Calculated properties

Formula, Case, Method, Remark, Binding energy to the wall (positive if they attract) [eV], Size of its energy difference between the two domains [eV]
Sc_Ga at the 180° (10-10) domain wall in wurtzite GaN, "the zigzag inversion boundary IDB*, charge 0, one defect per 99 Å² of wall", LDA on r²SCAN+rVV10 geometries, not checked against measurements, 0.138, 0.000
O_N at the 180° (10-10) domain wall in wurtzite GaN, "the zigzag inversion boundary IDB*, charge +1, one defect per 99 Å² of wall", HSE06 on r²SCAN+rVV10 geometries, "not checked against measurements; uncorrected for its images' field, which can attract the wall", 0.197, 0.000